Calculated properties

Zr3Pt4As4 (I-42m), on the lattice of Zr3Pt4Sb4 by r²SCAN → electron band mass 0.12 m_e
NaLiGeTeO6 (R3), +1% biaxial strain in the (0001) plane by r²SCAN → electron band mass 0.49 m_e
Sn2GeS6 (R-3) by TASK → electron band mass 0.46 m_e
B8AsP3Sb4 (C2) by r²SCAN → electron band mass 0.28 m_e
BaSc2S4O12 (P-1) by mBJ → electron band mass 2.77 m_e
Cd4SSe3 (Pmm2) by PBEsol → electron band mass 0.06 m_e
Li2MgI4 (Cmmm) by r²SCAN → electron band mass 0.45 m_e
KLaTe4 (P4/nbm) by r²SCAN → electron band mass 0.46 m_e
C5FeO5 (C2/c), at 3 GPa by r²SCAN+D3(BJ) (remark: doubtful) → electron band mass 3.47 m_e
Ba2OHI (P-1), P-1 order with 57% unlike pairs by PBEsol (remark: doubtful: it relaxed to a cell whose proportions differ from the given one's by over 8%) → electron band mass 1.44 m_e
Si2H2Cl4 (P2_1/c), +0.5% uniaxial strain along [001] by rVV10 (remark: doubtful) → electron band mass 1.78 m_e
BiIn2GaTe6 (Cm) by r²SCAN+D3(BJ) → electron band mass 0.34 m_e
C10H8Cl2F2N2Pt (P-1), at 0.5 GPa by r²SCAN+D3(BJ) → electron band mass 2.13 m_e
SnS (P2_1/m), +2% biaxial strain in the (001) plane, other dimensions held by rSCAN → electron band mass 0.23 m_e; vs expt.: unstrained SnS (Pnma): electron mass = 0.45 m_e (density-of-states, approximate)
Ba3HfMn2O9 (P-3m1), +3% shear strain between [0001] and [11-20] by PBEsol (remark: doubtful) → electron band mass 0.60 m_e
YTaN2O (Fmmm), on the lattice of LaTaN2O by SCAN (remark: doubtful) → electron band mass 0.42 m_e
15R-SiC, -1.6% uniaxial strain along [1-100] by OFR2 → electron band mass 0.35 m_e; vs expt.: unstrained SiC (15R, R3m): electron mass = 1 m_e
N-Nb2O5 (C2/m), -3.6% biaxial strain in the (001) plane by r²SCAN+rVV10 → electron band mass 0.87 m_e; vs expt.: Nb2O5 (α): electron mass = 4 m_e (oxygen-deficient, n-type, Seebeck effect)
RbKPb2Sb2 (P3m1) by HSE06 → electron band mass 0.34 m_e
CaTiSeO6 (P-31c) by r²SCAN → electron band mass 1.13 m_e
NaH3NBr (P2_1) by r²SCAN → electron band mass 0.42 m_e
Cs2RbFeF6 (I4/m) by PBEsol (remark: doubtful) → electron band mass 8.38 m_e
ordered GaP0.875Sb0.125 (I-42m), +1.6% biaxial strain in the (001) plane, other dimensions held by PBEsol → electron band mass 0.10 m_e
K2CdSnI6 (R3), +2% biaxial strain in the (0001) plane by GLLB-SC → electron band mass 0.37 m_e